Simulation summary

We ran RPBE on a single W adatom on W(110) with Mg in a quarter of its top layer (remark: not checked against measurements; the added element's arrangement is assumed) and found that its lowest hopping diffusion barrier is 2.639 eV and its activation barrier for atomic exchange between the adatom and the surface layer is 2.388 eV.
We ran r2SCAN+rVV10 on a titanium adatom on copper (111) (remark: this method missed its lab check on barriers) and found that its lowest hopping diffusion barrier is 0.009 eV.